{"formula": "(001) orthorhombic WMo2 surface", "sg": "#69", "case": "13.3 Å thick film", "xc": "LDA", "work function φ [eV]": 4.5}
{"formula": "tetragonal CuSe", "sg": "#129", "case": "free-standing 2D crystal, 3L", "xc": "PBE", "work function φ [eV]": 5.5}
{"formula": "(010) triclinic MgSi surface", "sg": "#2", "case": "17.3 Å thick film", "xc": "r²SCAN", "work function φ [eV]": 3.1}
{"formula": "(010) orthorhombic ordered NiSi0.5Ge0.5 surface", "sg": "#26", "case": "17.2 Å thick film", "xc": "PBE", "work function φ [eV]": 4.3}
{"formula": "(11-20) rhombohedral RuIrSi4 surface", "sg": "#166", "case": "5.7 Å thick film", "xc": "PBEsol", "work function φ [eV]": 4.8}
{"formula": "(110) tetragonal Hf2Pd surface", "sg": "#139", "case": "11.5 Å thick film", "xc": "r²SCAN", "work function φ [eV]": 4.0}
{"formula": "(100) tetragonal Al2Cd surface", "sg": "#139", "case": "6.1 Å thick film", "xc": "PBEsol", "work function φ [eV]": 4.4}
{"formula": "GeTe", "case": "slab model of the (10-10) surface, approx. thickness 7 Å, Se instead of the outermost Te", "xc": "HSEsol", "remark": "doubtful: the step to a band edge, which was taken from another method's bands, may not hold here", "work function φ [eV]": 4.8}
{"formula": "(001) β-tin Si surface", "sg": "#141", "case": "16.5 Å thick film", "xc": "revPBE", "work function φ [eV]": 4.2, "expt.": "Si (Fd-3m): work function 4.85 eV (single crystal, (001) face, 2x1 reconstructed clean surface)"}
{"formula": "(11-20) trigonal SiWN2 surface", "sg": "#156", "case": "8.7 Å thick film", "xc": "PBE", "work function φ [eV]": 4.6}
{"formula": "(0001) hcp Ru surface", "sg": "#194", "case": "17.2 Å thick film", "xc": "r2SCAN+rVV10", "work function φ [eV]": 5.1, "expt.": "work function 5.4 eV (hcp, single crystal, (0001) face)"}
{"formula": "monoclinic ReWS4", "sg": "#6", "case": "free-standing 2D crystal, 1-layer slab", "xc": "LDA", "work function φ [eV]": 4.6}
{"formula": "(110) orthorhombic CaBi2 surface", "sg": "#63", "case": "9.1 Å thick film", "xc": "LDA", "work function φ [eV]": 3.0}
{"formula": "Li", "case": "slab model of the (0001) surface, thickness ≈ 10 Å", "xc": "LDA", "work function φ [eV]": 3.5}
{"formula": "Fe2PCl", "sg": "P4mm", "case": "sheet, 4 layers", "xc": "rev-vdW-DF2", "remark": "doubtful", "work function φ [eV]": 5.6}
{"formula": "IrCuAl3", "sg": "P3m1", "case": "(11-20) surface, 4.2 Å film", "xc": "revPBE", "work function φ [eV]": 4.3}